Calculated properties

crystal	symmetry	case	functional	remark	net magnetization [μ_B/atom]
FrCsMn2Br6	P-6m2	-	LDA+U	not the ground state	1.00
Co2AgAl4	R-3m	(11-20) surface, 7.0 Å film	PBEsol	-	0.24